First-principles data

At the GGA-PBE level, the (100) surface of Ag2IBr (P4/nmm) (4.3 Å film) shows an electron affinity of 3.70 eV. At the DFT-LDA level, Cl₆Cs₅K (C2/m) shows an average nearest-neighbor distance around K (CN = 8) of 3.354 Å and an average nearest-neighbor distance around Cs (CN = 8) of 3.418 Å. At the GGA-PBEsol level, P incorporated on the S sublattice (site 3 of 5) in a sheet of HfS₅SeSn₂ (dopant: P, 20%) (remark: doubtful) shows an electron work function of 6.05 eV. According to GGA-PBEsol, a (001) film of WMo (about 10 Å thick ({211} on the underlying cubic axes), with Ge for the outermost W) has a mean nearest-neighbour distance of 2.656 Å, a vertical distance between the top and bottom atoms of 8.730 Å and a first-neighbor distance from a substitutional site to the film's host atoms of 2.614 Å.